{"compound": "2H-carborundum", "system": "starting from the wurtzite structure", "experiment": "SiC (cubic, F-43m): smallest direct gap = 6.0 eV (300 K)", "method": "DFT (PBE)", "calculated minimum direct band gap [eV]": 3.928}